DFT results

LDA on r2SCAN+rVV10 geometries predicts that the short-circuited Mo(110)/Pca2_1-Hf0.5Zr0.5O2(001)/Mo(110) heterostructure (8 cation planes thick, ordered alloy, bcc Mo strained to fit the film, abrupt single-domain model, polarization counted from cubic fluorite, with Zn in place of all the outermost cations and 1 O removed for each outermost cation at its top interface) (remark: not checked against measurements) has a change in mean electron barrier of both interfaces on polarization reversal (Pup − P_down) of -0.20 eV and an energy difference between the two polarisation directions (upward minus downward) of -0.70 J/m2.